A fluorine-for-antimony substitution in Al$_{8}$SbAs$_{7}$ [F-43m] (alloy with ordered site occupancies) was studied in hybrid DFT (HSE06), where its distance from the F atom to its nearest neighbour, Al (charge +2) equals 1.90 Å, its displacement of the F atom from the lattice site (charge +2) equals 0.91 Å, its distance from the F atom to its nearest neighbour, Al (charge 0) equals 1.87 Å and its displacement of the F atom from the lattice site (charge 0) equals 1.28 Å.